Calculated properties

We ran HSE on tetragonal InScS$_{3}$ (space group I4$_{1}$/amd) and found that its static dielectric constant is 12.4.